Computed values

Within DFT-PBE, BaPbHf2O6 in P4/mmm (remark: doubtful) is found to have a conduction-band effective mass of 0.84 m_0.

Cs2Ge2Cl3Br3 in Cm (+2.25% shear strain between [001] and [010]) was studied in DFT (LDA) (remark: doubtful: the gap is so narrow that the bands may be inverted), where its conduction-band effective mass equals 0.08 m_0.

Within DFT (r2SCAN), AlB$_{3}$N$_{4}$ in Imm2, orthorhombic (at a pressure of 6 GPa) (remark: doubtful) is found to have a conduction-band effective mass of 0.82 m_0.

Within DFT-PBE, AlBN$_{2}$ in P$\bar{4}$m2, tetragonal is found to have a conduction-band effective mass of 0.43 m_0.

La4LuSc3O12 in P-1 (+1.5% shear strain between [010] and [100]) was studied in DFT (r2SCAN), where its conduction-band effective mass equals 1.44 m_0.

Within DFT-PBEsol, tetragonal Cu$_{2}$S (uniaxial strain ∥ [110]: +1%, transverse dimensions constant) is found to have a conduction-band effective mass of 0.29 m_0.

Mg$_{5}$Zn$_{2}$O$_{7}$ in C2/m, monoclinic (uniaxial [010] strain of +1.5%) was studied in DFT (r2SCAN), where its conduction-band effective mass equals 0.34 m_0.

Within DFT-PBE, CdZnSn$_{2}$O$_{6}$ in R3, rhombohedral (-2.25% (10$\bar{1}$0) biaxial strain) is found to have a conduction-band effective mass of 0.18 m_0.

GaAlP$_{2}$ in Cm, monoclinic (same cell size and shape as InAlP$_{2}$) was studied in DFT-PBEsol, where its conduction-band effective mass equals 0.12 m_0.

Mg$_{3}$SSe$_{2}$ in I$\bar{4}$m2, tetragonal was studied in DFT-PBEsol, where its conduction-band effective mass equals 0.21 m_0.

Within DFT-PBE, HfCl$_{4}$ in P2/c, monoclinic (remark: doubtful) is found to have a conduction-band effective mass of 3.24 m_0.

Sn3GeO8 in Cmmm (+1% uniaxial strain along [010]) was studied in DFT-PBE, where its conduction-band effective mass equals 0.16 m_0.

Cd5ZnS3Se3 in P3m1 was studied in DFT (r2SCAN), where its conduction-band effective mass equals 0.13 m_0.

Na$_{2}$ZnBr$_{4}$ in Pnma, orthorhombic (+0.8% (001) biaxial strain) was studied in DFT-PBEsol, where its conduction-band effective mass equals 0.35 m_0.

Within DFT-PBE, Li2TaNbO6 in C2 (+3.6% uniaxial strain along [010]) is found to have a conduction-band effective mass of 2.27 m_0.

Within WC, MgZn$_{7}$O$_{8}$ in Pm, monoclinic is found to have a conduction-band effective mass of 0.17 m_0.

Within revPBE+D3(BJ), In$_{4}$Ga$_{4}$SSe$_{7}$ in P3m1, trigonal is found to have a conduction-band effective mass of 0.13 m_0.

Within r²SCAN+rVV10, ScSbSe$_{2}$Te in R3m, rhombohedral is found to have a conduction-band effective mass of 0.76 m_0.

Within DFT-PBE, SrPbSn2O6 in I-42m is found to have a conduction-band effective mass of 0.42 m_0.

CdZn$_{2}$S$_{2}$Se in P3m1, trigonal was studied in mBJ, where its conduction-band effective mass equals 0.23 m_0.

Within DFT-PBE, SnSi$_{4}$Ge$_{5}$ in Cm, monoclinic (uniaxial [001] strain of +1.5%) (remark: doubtful: the gap is so narrow that the bands may be inverted) is found to have a conduction-band effective mass of 0.12 m_0.

Sr$_{2}$PbTiO$_{6}$ in P4mm, tetragonal ([110], [001] shear strain component = +1.5%) was studied in DFT-PBE, where its conduction-band effective mass equals 0.34 m_0.

Within DFT (r2SCAN), HfZrO4 in Pmmn is found to have a conduction-band effective mass of 1.00 m_0.

NaLaZr$_{2}$O$_{6}$ in Cm, monoclinic was studied in DFT (r2SCAN) (remark: doubtful), where its conduction-band effective mass equals 0.75 m_0.

Within DFT (r2SCAN), Ag$_{2}$PbGeTe$_{4}$ in Ama2, orthorhombic is found to have a conduction-band effective mass of 0.73 m_0.

Within PW91, Pb$_{2}$HfTiO$_{6}$ in Amm2, orthorhombic (remark: doubtful) is found to have a conduction-band effective mass of 1.15 m_0.

Within DFT (r2SCAN), GaAlS$_{3}$ in R32, rhombohedral is found to have a conduction-band effective mass of 0.46 m_0.

Hf$_{2}$ZrGeSi$_{2}$N$_{8}$ in C2, monoclinic (uniaxial strain ∥ [010]: +2%, transverse dimensions constant) was studied in vdW-DF-cx (remark: doubtful: the differences between the cells may be largely numerical noise or rounding), where its conduction-band effective mass equals 0.68 m_0.

Within GLLB-SC, ZrTi$_{3}$O$_{8}$ in P$\bar{4}$m2, tetragonal (-2.4% (110) biaxial strain) is found to have a conduction-band effective mass of 0.90 m_0.

Within DFT-PBE, BAl$_{3}$P$_{2}$As$_{2}$ in Pmm2, orthorhombic is found to have a conduction-band effective mass of 0.36 m_0.

wurtzite GaN in P6$_{3}$mc, hexagonal (-2% (0001) biaxial strain) was studied in DFT-PBE, where its conduction-band effective mass equals 0.17 m_0. Measurements on unstrained GaN (P63mc) find an electron mass of 0.2 m_e.

goethite (HFeO2) in Pnma (+3% biaxial strain in the (010) plane) was studied in PBEsol+U (remark: doubtful), where its conduction-band effective mass equals 2.94 m_0.